Simulation summary

bare W(110), reaction Hf(NMe2)4 → Hf(NMe2)3* + NMe2* (Hf(NMe2)4 = tetrakis(dimethylamido)hafnium) at a full inhibitor layer of ethanethiol (bound by EtSH → C2H5S* + ½ H2; 6.1 per nm²), less one molecule per cell,, 1.48 nm² cell; r²SCAN+rVV10 (remark: an unconfirmed saddle); q_B(reacting W, TS) from Bader charge analysis: 0.23 e; q_B(reacting Hf, TS) from Bader charge analysis: 2.37 e; q_B(reacting N, TS) from Bader charge analysis: -1.15 e
a-InGaZnO (In:Ga:Zn = 2:1:1), O atom (bonded to 2 In, 1 Ga and 1 Zn at 1.91 to 2.20 Å), defect-free, melt-quenched sample 1; HSE06 on r²SCAN geometries (remark: such values missed their lab check; a learned potential made the glass; the sign means little, as η is near 1); ¹⁷O quadrupole coupling constant (C_Q): -1.20 MHz
acac adsorbed on Ni(111), acac: acetylacetonate; rev-vdW-DF2 (remark: this method missed its lab check); formation energy w.r.t. CH4(g) + H2O(g) + H2(g): 4.24 eV
clean (0001) surface of ruthenium in comparison with amorphous HfO2 bearing 6.7 OH per square nanometer, initial uptake of (cyclopentadienyl)trimethoxohafnium with no inhibitor, precursor pressure of 10 Pa; transition-state theory on optB88-vdW//r²SCAN+rVV10 (no better than guessing on published processes) (remark: r2SCAN+rVV10 missed its lab check on sticking probabilities; first steps on ideal surfaces, not a film's selectivity; one patch of a glass that a learned potential made; this approach missed its lab check on selectivity; uptake on HfO2 may be too high; uptake on Ru(0001) may be too high); log10 of the ratio of the uptake rate on Ru(0001) to that on HfO2 at 150 °C: 0.0; log10 of the ratio of the uptake rate on Ru(0001) to that on HfO2 at 250 °C: 0.0; log10 of the ratio of the uptake rate on Ru(0001) to that on HfO2 at 350 °C: 0.0
the gas-phase reaction MoBr → Mo + Br; PBE0-D3(BJ); BDE at 298 K: 310.8 kJ/mol; ΔS_rxn at 298 K and 1 bar: 87 J/(mol K)
TiO2 anatase, (001) film at +3% biaxial strain, space group P41212, the ideal anatase cell's axes a ≤ b, single domain at 0 K and fixed strain; r²SCAN+rVV10 with PBEsol's Born charges and ε∞ (remark: this method missed its lab check); orientationally averaged static dielectric constant: 74.3; total (electronic + ionic) out-of-plane dielectric constant: 39.2; static ε_r (E ∥ a): 91.9; static relative permittivity along the b axis: 91.9; static dielectric constant along c: 39.2
methyl-terminated amorphous SiO2 with residual OH (2.8 Si-CH3 and 1.4 OH per nm²), a model of SiOCH, reaction OH* + MeSO3H → O3SMe* + H2O (MeSO3H = methanesulfonic acid), 1.45 nm² periodic slab, gas held at 10 Pa; transition-state theory on rev-vdW-DF2//r²SCAN+rVV10 (remark: this method missed its lab check on sticking probabilities; a higher saddle may lie on the way; a lower path may exist; one patch of a glass that a learned potential made; the saddle covers only part of the step; the slab may have a lower form); log10(r_net / s⁻¹) per site at 150 °C, competing reactions neglected: -3.0; log10(r_net / s⁻¹) per site at 250 °C, competing reactions neglected: -2.7; log10(r_net / s⁻¹) per site at 350 °C, competing reactions neglected: -2.4; log10(r_net / s⁻¹) per site at 450 °C, competing reactions neglected: -2.2
P21/c monoclinic ZrO2 with cation-site La (3.12%) and anion-site F (1.56%), fully relaxed Zr31LaO63F supercell, one special quasi-random structure; r²SCAN+rVV10 (remark: not checked against measurements); smallest of the three pseudocubic lattice parameters: 5.156 angstrom; intermediate edge length of the pseudocubic cell: 5.249 angstrom; pseudocubic long-axis length: 5.304 angstrom
Ga + Sr system (two neutral atoms in free space), minimum-energy electronic state among those found; scalar-relativistic r²SCAN; HOMO energy at 1.2 Å: -2.86 eV; HOMO energy at 1.3 Å: -2.82 eV; HOMO energy at 1.4 Å: -2.76 eV; HOMO energy at 1.5 Å: -2.68 eV; HOMO energy at 1.6 Å: -2.57 eV; HOMO energy at 1.8 Å: -3.20 eV
orthorhombic ZrO2 (Pca2_1), B interstitial (B_i); HSE06 (remark: a lower state may be missing; this method missed its lab check); highest stable defect charge state: 3 e; lowest value of q among the stable charge states: -1 e
amorphous hydrogenated silicon carbonitride (a-SiCN:H) containing 39 at.% hydrogen (Si36N22C28H54 model), reaction Si-H + H2S → Si-SH + H2 of one molecule with one Si-H bond, attack at Si bearing 1 H, 2 N and 1 C, leaving H attached to 1 Si, at one 1.49 Å bond selected for a low-energy TS; r²SCAN+rVV10 (remark: the glass is a bond-switching model); calculated HOMO–LUMO gap at Γ of the initial molecule-free cell: 3.94 eV; calculated zone-center band gap of the supercell with the intact molecule next to the reaction site: 3.96 eV; calculated gamma-point energy gap of the simulation cell at the TS geometry: 2.98 eV; calculated E_g(Γ) of the product cell: 4.03 eV
interstitial-site C at the 70° asymmetric boundary joining (10 -6 -4 1) and (8 -6 -2 -9) grain surfaces in Ru (hcp), ML-potential energy ranking 19 of 94 (1 = lowest energy), solute loading 0.99 atoms per nm²; r²SCAN + Landauer transport (remark: this method missed its lab check on pure metals' clean boundaries); impurity-induced excess boundary resistance (resistance × area): 0.078 fΩ m²; RA product: 0.838 fΩ m²; average probability that an electron coming from the (10 -6 -4 1) grain is reflected: 54.2 %; average probability that an electron coming from the (8 -6 -2 -9) grain is reflected: 59.7 %; Landauer–Büttiker conductance per unit area: 0.6794 ×10¹⁵ S/m²
ZnO (P63mc) at a doping level of 1.2×10²¹ cm⁻³ (2.78% substitution of Zn by Nb), periodic array of neutral dopants, at the undoped r2SCAN lattice, site symmetry m, no spin-orbit coupling; TASK on r²SCAN geometries (remark: the same calculation in HSE06 missed its lab check; another form is close in energy, and other methods may prefer it; the mass is rough, as the band is strongly mixed); electron optical effective mass: 0.492 m₀; bare plasma frequency ω_p: 1.82 eV
amorphous Al2O3 with 7.2 OH per nm², MoCl5 adsorbed on a full inhibitor layer of pivalic acid (bound by tBuCOOH + OH* → C5H9O2* + H2O; 3.6 per nm²), 1.11 nm² cell; HSE06-D3(BJ)//r²SCAN+rVV10 (remark: not checked against measurements; one patch of a glass that a learned potential made; the slab has a lower form); E_ads of the molecule (negative = bound): -0.52 eV
SiO2/4H-SiC structure with polar interfaces, C atom (bonded to 4 Si at 1.85 to 1.90 Å; 3.4 Å from the defect's centre; 0.7 Å into the 4H-SiC from the interface at the C face (000-1) of 4H-SiC) at interstitial H (charge -1; 1.7 Å into the amorphous SiO2 from the interface at the C face (000-1) of 4H-SiC) in a stack; HSE06 ΔSCF (remark: atoms' shifts narrowly missed their lab check; one small model of the interface; atoms move off their sites); C 1s core-level shift (CLS) referenced to the average binding energy inside the 4H-SiC with the defect absent: -0.47 eV
gas-phase reaction [Cd(NEt2)2]2 → 2 Cd(NEt2)2; ωB97M(2)//PBE0-D3(BJ) (remark: not checked against measurements); reaction enthalpy for dissociation at 298 K: 142.9 kJ/mol
single Cu adatom on 1 ML pseudomorphic Pt/Ir(111); r²SCAN+rVV10 (remark: the added element's arrangement is assumed); nearest Pt neighbor distance at the minimum-energy binding site: 2.49 angstrom; Δz from the clean surface's topmost atom, at the most stable binding site: 1.92 angstrom; Bader charge at the preferred adsorption site: 0.36 e; absolute value of the Hirshfeld-projected spin moment on the adatom, most stable site: 0.00 μB; E_hcp − E_fcc: 0.061 eV
SiIOCH(CH3)2(ads) → CH3CH(CH3)O(ads) + SiI(ads) on C54-phase TiSi2(111) with Si termination; rev-vdW-DF2 (remark: this method missed its lab check); E_a from the adsorbed reactant: 0.63 eV
Si (Fd-3m), interstitial C at the perfect screw dislocation, Burgers vector 1/2⟨110⟩, line along ⟨110⟩, core structure: glide set, reconstructed with a double period, one defect per 15.4 Å of line; r²SCAN (remark: this method missed its lab check); defect–dislocation interaction energy, attraction counted as positive, Fermi energy 0.21 eV above the valence band edge: 2.17 eV; defect–dislocation interaction energy, attraction counted as positive, Fermi energy 0.57 eV above the valence band edge: 2.17 eV
the third intermediate in the aqueous cleavage of the Si-O bond of Si(OH)2F-OSi(OH)3 (a cluster model of SiO2) by water (helped by H2PO4⁻), 3 further explicit waters, etchant at 1 mol/L, associative path; at this point: adduct; ωB97M-V/SMD//B3LYP-D4; Si-O WBO (bond to leaving group): 0.35; IAO partial charge of the central Si: 1.93 e; IAO partial charge of the leaving oxygen atom: -0.86 e
the aqueous equilibrium [Ga(H2O)6]³⁺ + CH2N5⁻ ⇌ [Ga(CH3N5)(OH)(H2O)4]²⁺ + H2O, ligand, in any protonation state: 5-aminotetrazolate; r²SCAN-D4/SMD//B3LYP-D4 with no outer waters (remark: the same calculation in ωB97M-V/SMD missed its lab check; the method's mean absolute error on like measurements is 8.8 log units); binding constant expressed as log10 K at 25 °C: 16.1
(11-20) twin grain boundary in WC-structure TaN; r²SCAN (remark: not checked against measurements); W_sep (to plain, relaxed crystal faces): 5.83 J m-2; work of cohesion of the perfect crystal across the grain-boundary planes: 6.77 J m-2
gaseous BMe2(OEt)⁺, doublet, cation of: ethoxydimethylborane; ωB97X-D3(BJ); length of the shortest bond between central B and ligand C: 1.589 angstrom; maximum B–C distance (central atom to ligand): 1.744 angstrom; B–O distance: 1.277 angstrom; angle C-B-C: 108 deg; narrowest C–B–O angle: 119 deg; largest C–B–O bond angle: 133 deg
gas-phase dissociative ionization e⁻ + SiMe2(vinyl) → SiMe(vinyl) + CH3⁺ + 2 e⁻; r²SCAN-D4//ωB97X-D3(BJ) (remark: not checked against measurements); reaction threshold energy from thermochemistry at 0 K: 12.92 eV
the gas-phase addition MoO2Br2 + HCl → MoO(OH)Br2Cl; PW6B95-D3(BJ)//ωB97X-D3(BJ) (remark: not checked against measurements); ΔH of reaction at 298 K: 4.7 kJ/mol
adsorbed CHCCCHO on Mo(110); RPBE//rev-vdW-DF2 (remark: the same calculation in rev-vdW-DF2 missed its lab check); formation energy w.r.t. CH4(g) + H2O(g) + H2(g): 4.62 eV
wurtzite GaN, N-on-Ga antisite defect (N_Ga), charge +3, spin 1/2, about Cs symmetry, nucleus: N with 4 Ga at 1.93 to 1.96 Å, 2.98 Å from the atom with the most spin, mean of 2 alike; HSE06; atomic p spin population ρ_p (PAW sphere): 0.030 electrons
the gas-phase reaction Si(CH3)3(N(CH3)2) + Si(OH)(CH3)(OSiH3)2 → Si(CH3)(OSiH3)2(OSi(CH3)3) + HN(CH3)2, second reactant: a molecular model of a silanol beside a methyl; surface modeled: a low-k organosilicate; PW6B95-D3(BJ)//ωB97X-D3(BJ) (remark: not checked against measurements); ΔH of reaction at 298 K: -82.1 kJ/mol
neutral Si–O bond hydrolysis in Si(OH)3–OSiH3 (SiO2 cluster model) in water, 3 additional explicit water molecules, pure water, associative mechanism; ωB97M-V/C-PCM//B3LYP-D4 (remark: this method missed its lab check; the change with temperature is unreliable); log10 of the Eyring rate constant per bond (s⁻¹) in pure water at 80 °C: -2.5; log10 of the Eyring rate constant per bond (s⁻¹) in pure water at 160 °C: -1.5
first transition state in the aqueous oxidation of the In-P bond of InCl2(H2O)-PH2 (a cluster model of InP) by H2O2, 3 further explicit waters, etchant at 1 mol/L, multistep oxidation; at this point: H transfer; ωB97M-V/SMD//B3LYP-D4; In-P WBO (bond to leaving group): 0.73; IAO partial charge of the central In: 1.15 e; IAO partial charge of the leaving phosphorus atom: 0.02 e
a parallel bilayer of InSe sliding from AbbA BccB to AbbA CaaC stacking, at -4% biaxial strain, sites lettered from the bottom, anions in capitals; optB86b-vdW (remark: not checked against measurements); lattice constant set equal to that of the correspondingly strained monolayer: 3.861 angstrom; change in electrostatic potential difference across the slab (vacuum above minus vacuum below): 31.5 mV; half the magnitude of the change in 2D out-of-plane polarization on switching: 0.140 pC/m; 2D elastic stiffness c11 (single layer): 67.5 N/m; 2D elastic stiffness c12 (single layer): 23.2 N/m
amorphous InGaZnO4 (cooled at 3 K/ps), O atom (bonded to 1 In, 1 Ga and 1 Zn; 3.27 Å from the defect) (the higher in coupling of 2 such) at an O vacancy (charge 0; the missing O was bonded to 1 In, 1 Ga and 2 Zn; nearest metals Zn at 1.4 Å, Zn at 1.7 Å, In at 2.3 Å, Ga at 2.7 Å and Ga at 3.1 Å); HSE06 on r²SCAN geometries (remark: such values missed their lab check; a learned potential made the glass; includes a lasting rearrangement of the glass); ¹⁷O quadrupole coupling constant (C_Q): 4.15 MHz